crystal  space group  functional  remark  magnetization M [μB per atom]
trigonal La12BiMg3Al5Se27  P3  r2SCAN  -  0.00
In7Ga24SbP32  P-43m  r²SCANh  -  0.00
monoclinic Be2InSi2N5  C2  r2SCAN  -  0.00
trigonal Pt2B  P-3m1  r2SCAN  -  0.00
trigonal Fe2Co3Al  P-3m1  r2SCAN  -  1.67
tetragonal MgTaAl2  P4/mmm  r2SCAN  -  0.00
triclinic Ca16AuTi15O46(O2)  P1  r²SCANh  the magnetic order is undecided  0.01
monoclinic Ba2NdTaO6  C2/m  r2SCAN  4f moments left out  0.00
tetragonal Gd2Bi4O9  I4/m  r2SCAN  the magnetic order is undecided  0.00
triclinic La8Ta6WSiO32  P1  r²SCANh  -  0.00
Ga2SiO4  Pna21  r2SCAN  -  0.00
monoclinic germanium  P2/m  r²SCAN+rVV10  -  0.00
hexagonal Hf2ZrAlC2  P6_3/mmc  r2SCAN  -  0.00
SiC  Pnma  r2SCAN  -  0.00
ThZnSbN  P4/nmm  r²SCAN+rVV10  -  0.00
cubic yttrium sesquioxide  -  r²SCAN0  -  0.00
monoclinic InNbO3  P2_1/c  r²SCAN+rVV10  -  0.00
tetragonal Mg25SnSe27  I4mm  r²SCAN+rVV10  -  0.00
trigonal KCuIr2S4  P-3m1  r2SCAN  -  0.00
hexagonal mercury difluoride  P6_3mc  r²SCAN+rVV10  -  0.00
trigonal SrCuZnGaSe2S2  P3_1  r2SCAN  -  0.00
tetragonal SrCa2Ru2Al2B  P4/mmm  r2SCAN  -  0.00
tetragonal NaMg2Nb3WRu  P4/nmm  r2SCAN  -  0.00
hexagonal PrRh4Hg2B2  P6/mmm  r2SCAN  4f moments left out  0.00